Computed values

## SnGeSSe3 [P21/m], +3% biaxial strain in the (100) plane
optPBE-vdW results
V/N: 26 Å³ per atom